Calculated properties

[DFT (r2SCAN)] hafnium germanate (space group I4₁/amd, #141): hydrogenic donor binding energy = 50.7 meV, a_B* of a hydrogen-like donor = 10.6 Å, effective static dielectric constant seen by a point charge = 13.3
[DFT (r2SCAN)] AlLiSi₂C₃ (space group P6₃/mmc, #194): hydrogenic donor binding energy = 16.6 meV, a_B* of a hydrogen-like donor = 22.1 Å, effective static dielectric constant seen by a point charge = 19.3
[DFT (r2SCAN)] lead(II) oxide (space group P4/nmm, #129): hydrogenic donor binding energy = 35.8 meV, a_B* of a hydrogen-like donor = 14.8 Å, effective static dielectric constant seen by a point charge = 13.6
[DFT (r2SCAN)] MgAg₂SiSe₃S (space group Cm, #8): hydrogenic donor binding energy = 39.2 meV, a_B* of a hydrogen-like donor = 21.8 Å, effective static dielectric constant seen by a point charge = 8.4